DFT results

[DD-PBE0 on HSE06 geometries] IGZO (InGaZnO4) (No. 10), S_O defect, Ga and Zn ordered in rows, charge +1, spin 1/2, on the O site with 2 Ga and 2 Zn at a mean 2.03 Å, about Cs symmetry, nucleus: In with 6 O at 2.14 to 2.24 Å, 4.64 Å from the atom with the most spin, mean of 2 alike (remark: this charge is never the stable one; the isotropic part lacks core polarization): A_iso(¹¹⁵In) = -23.0 MHz, anisotropic ¹¹⁵In hyperfine interaction constant b (A∥ = a + 2b) = 0.67 MHz
[DD-PBE0 on HSE06 geometries] bixbyite indium(III) oxide (No. 206), F_O-Mg_In complex, charge +1, spin 1/2, on the In site with 6 O at a mean 2.18 Å, about C1 symmetry, nucleus: In with 6 O at 2.12 to 2.29 Å, 2.29 Å from the atom with the most spin (remark: the isotropic part lacks core polarization): A_iso(¹¹⁵In) = -52.0 MHz, anisotropic ¹¹⁵In hyperfine interaction constant b (A∥ = a + 2b) = -2.28 MHz